Calculated properties

We ran hybrid DFT (HSE06) on PdCaGe (P-62m, #189) and found that its computed bandgap energy is 0.0 eV.
When strontium hexafluorogermanate (R-3m, #166) is calculated with hybrid DFT (HSE06), the computed bandgap energy is 8.3 eV.
In experiments on CsCl (Pm-3m), the band gap is 8.3 eV (CsCl type, mostly low-temperature values). We ran hybrid DFT (HSE06) on B2 cesium chloride and found that its computed bandgap energy is 6.7 eV.
We ran hybrid DFT (HSE06) on Pu₂TlRb₃O₉ (P-3m1, #164) and found that its computed bandgap energy is 1.8 eV.
We ran hybrid DFT (HSE06) on KNdPdO3 (C2/m) (remark: 4f levels left out) and found that its computed bandgap energy is 2.4 eV.
We ran DFT (r2SCAN) on RhCoLa₂Si₄ (Amm2, #38) and found that its computed bandgap energy is 0.0 eV.
We ran DFT (r2SCAN) on FeMn₃Ta₂ (R-3m, #166) and found that its computed bandgap energy is 0.0 eV.
When MgRb₃Cs₃Cl₈ (R-3m, #166) is calculated with hybrid DFT (HSE06), the computed bandgap energy is 5.7 eV.
When ordered Mg₀.₅Cd₀.₅S (P-4m2, #115) is calculated with DFT (r2SCAN), the computed bandgap energy is 2.6 eV.
We ran hybrid DFT (HSE06) on BeB2C2 (Pmmn) and found that its computed bandgap energy is 1.1 eV.
We ran hybrid DFT (HSE06) on GaCa₃N₃ (P6₃/m, #176) and found that its computed bandgap energy is 1.9 eV.
When CrFe₂Br₈ (Cm, #8) is calculated with hybrid DFT (HSE06), the computed bandgap energy is 1.4 eV.
When AgAsO₂ (C2, #5) is calculated with DFT (r2SCAN), the computed bandgap energy is 2.8 eV.
When calcium selenate (I4₁/amd, #141) is calculated with hybrid DFT (HSE06), the computed bandgap energy is 5.8 eV.
When C₇H₇AgO₃S (P2₁/c, #14) is calculated with hybrid DFT (HSE06), the computed bandgap energy is 4.7 eV.
When Ag₂CeTeO₆ (R-3, #148) is calculated with hybrid DFT (HSE06), the computed bandgap energy is 2.7 eV.
We ran hybrid DFT (HSE06) on K₃LiSe₂O₈ (P-3m1, #164) and found that its computed bandgap energy is 6.0 eV.
We ran hybrid DFT (HSE06) on C₁₂H₃₄Cl₂N₄O₂P₂Pt (P-1, #2) and found that its computed bandgap energy is 5.5 eV.
We ran hybrid DFT (HSE06) on BaZnF5 (Immm) and found that its computed bandgap energy is 0.7 eV.
We ran DFT (r2SCAN) on EuNa₂Ge₆O₁₄ (C2, #5) and found that its computed bandgap energy is 0.0 eV.
When HfRb₄O₄ (P-1, #2) is calculated with hybrid DFT (HSE06), the computed bandgap energy is 4.1 eV.
When SnNiCe (Pnma, #62) is calculated with hybrid DFT (HSE06), the computed bandgap energy is 0.0 eV.
When Al₅Sc₄Y (P4/mmm, #123) is calculated with DFT (r2SCAN), the computed bandgap energy is 0.0 eV.
When Fr2YbI4 (I4/mmm) is calculated with hybrid DFT (HSE06), the computed bandgap energy is 3.0 eV.